{"compound": "TaNb2VN4 (tantalum niobium vanadium nitride)", "space_group": "P-6m2", "system": "neutral tantalum-on-vanadium antisite defect (Ta_{V}), supercell of 32 atoms", "method": "HSE06", "average DOS within approximately ±0.4 eV of the Fermi level [states/eV per atom]": 0.050}
{"compound": "intermetallic Hf2MoPt", "space_group": "P4/mmm", "method": "GGA-PBEsol", "average DOS within approximately ±0.4 eV of the Fermi level [states/eV per atom]": 0.641}
{"compound": "Ta4CuGa", "space_group": "P4/mcc", "method": "GGA-PBEsol", "average DOS within approximately ±0.4 eV of the Fermi level [states/eV per atom]": 0.730}
{"compound": "Hf7ZrN6", "space_group": "Pm", "system": "neutral N vacancy (site 5 of 6), 28-atom cell", "method": "r²SCAN-L", "average DOS within approximately ±0.4 eV of the Fermi level [states/eV per atom]": 0.391}
{"compound": "intermetallic Cu3In", "space_group": "C2/m", "system": "substitutional gallium on the indium site (Ga_{In}), 1/8 substitution", "method": "SOGGA", "average DOS within approximately ±0.4 eV of the Fermi level [states/eV per atom]": 0.286}
{"compound": "intermetallic ScAu4Zn2Al", "space_group": "R-3m", "system": "neutral aluminum-on-scandium antisite defect (Al_{Sc}), supercell of 32 atoms", "method": "AM05", "average DOS within approximately ±0.4 eV of the Fermi level [states/eV per atom]": 0.340}
{"compound": "YNbAsO", "space_group": "P4/nmm", "method": "AM05", "average DOS within approximately ±0.4 eV of the Fermi level [states/eV per atom]": 0.417}
{"compound": "intermetallic HfNbZn2", "space_group": "P4/mmm", "system": "substitutional scandium on the hafnium site (Sc_{Hf}), 1/8 substitution", "method": "r²SCAN+SOC", "average DOS within approximately ±0.4 eV of the Fermi level [states/eV per atom]": 0.588}
{"compound": "Fe11Si5 (iron silicide)", "space_group": "Pm-3m", "system": "substitutional molybdenum on the iron site (Mo_{Fe}) (next to 3 Fe and 5 Si), 1/22 substitution", "method": "r²SCAN", "remark": "doubtful", "average DOS within approximately ±0.4 eV of the Fermi level [states/eV per atom]": 0.666, "spin polarization near the Fermi level [%]": -29.41, "net spin magnetic moment per cell [μ_B]": 36.84, "largest local magnetic moment (spin contribution) [μ_B]": 2.822}
{"compound": "palladium", "method": "AM05", "average DOS within approximately ±0.4 eV of the Fermi level [states/eV per atom]": 1.810}
{"compound": "intermetallic ScZr2Fe", "space_group": "P4mm", "system": "neutral vacancy on the zirconium sublattice (V_{Zr}) (14-fold site), supercell of 32 atoms", "method": "HISS", "average DOS within approximately ±0.4 eV of the Fermi level [states/eV per atom]": 0.560}
{"compound": "intermetallic Ga3Bi", "space_group": "P4mm", "system": "substitutional indium on the bismuth site (In_{Bi}), 1/8 substitution", "method": "r²SCAN", "average DOS within approximately ±0.4 eV of the Fermi level [states/eV per atom]": 0.393}
{"compound": "titanium nitride", "method": "M06-SX", "average DOS within approximately ±0.4 eV of the Fermi level [states/eV per atom]": 0.275}
{"compound": "intermetallic V2Pd9Al", "space_group": "P4/mmm", "system": "substitutional tungsten on the vanadium site (W_{V}), 1/8 substitution", "method": "BEEF-vdW", "average DOS within approximately ±0.4 eV of the Fermi level [states/eV per atom]": 0.771, "spin polarization near the Fermi level [%]": 55.94, "net spin magnetic moment per cell [μ_B]": 7.822, "largest local magnetic moment (spin contribution) [μ_B]": 1.349}
{"compound": "intermetallic ZrTiPd", "space_group": "P4/nmm", "system": "substitutional tungsten on the zirconium site (W_{Zr}), 1/8 substitution", "method": "TASK", "average DOS within approximately ±0.4 eV of the Fermi level [states/eV per atom]": 0.691}
{"compound": "Sc3CAs", "space_group": "Cmcm", "system": "neutral arsenic self-interstitial (As_{i}), supercell of 30 atoms", "method": "r²SCAN", "average DOS within approximately ±0.4 eV of the Fermi level [states/eV per atom]": 0.598}
{"compound": "TaNb4VC3 (tantalum niobium vanadium carbide)", "space_group": "P3m1", "system": "neutral tantalum self-interstitial (Ta_{i}), supercell of 36 atoms", "method": "r²SCAN", "average DOS within approximately ±0.4 eV of the Fermi level [states/eV per atom]": 0.470}
{"compound": "SrRhAl4Si2 (strontium rhodium aluminum silicide)", "space_group": "P4/mmm", "method": "MS-PBEl", "average DOS within approximately ±0.4 eV of the Fermi level [states/eV per atom]": 0.220}
{"compound": "intermetallic FeRh3Al2", "space_group": "P4/mmm", "method": "LDA", "average DOS within approximately ±0.4 eV of the Fermi level [states/eV per atom]": 0.565, "spin polarization near the Fermi level [%]": -52.15, "largest local magnetic moment (spin contribution) [μ_B]": 3.030}
{"compound": "Cr3FeCo8", "space_group": "Cm", "method": "GGA-PBEsol", "average DOS within approximately ±0.4 eV of the Fermi level [states/eV per atom]": 1.247, "excess enthalpy over a mechanical mixture of Cmcm CrCo2 and Cmcm FeCo2 [meV atom⁻¹]": -13.72}
{"compound": "intermetallic HfFePd6", "space_group": "P63/mmc", "system": "neutral vacancy on the palladium sublattice (V_{Pd}) (site 1 of 2), supercell of 32 atoms", "method": "r²SCAN", "average DOS within approximately ±0.4 eV of the Fermi level [states/eV per atom]": 0.457, "spin polarization near the Fermi level [%]": -26.63, "net spin magnetic moment per cell [μ_B]": 16.94, "largest local magnetic moment (spin contribution) [μ_B]": 3.681}
{"compound": "Zr6IrSn2", "space_group": "P-62m", "system": "Pb substituting for Sn, 1 in 6", "method": "HSE06", "average DOS within approximately ±0.4 eV of the Fermi level [states/eV per atom]": 0.725}
{"compound": "SnPt3Se8", "space_group": "P-3m1", "system": "neutral Se vacancy (site 1 of 4), 36-atom cell", "method": "HSE12", "average DOS within approximately ±0.4 eV of the Fermi level [states/eV per atom]": 0.159}
{"compound": "intermetallic ScCu2Zn10", "space_group": "P-1", "method": "r²SCAN", "average DOS within approximately ±0.4 eV of the Fermi level [states/eV per atom]": 0.333}